Calculated properties

Formula	System	Functional	Remark	Result
isolated system of one neutral calcium atom and one neutral osmium atom	lowest electronic state found, head-on collision, by centre-of-mass energy	scalar-relativistic MP2	not checked against measurements	turning-point distance for a collision energy of 300 eV 0.844 angstrom
gaseous FeF(CO)4⁻	singlet, anion of: tetracarbonylfluoroiron	ωB97X-D3(BJ)	-	ZPE 0.960 eV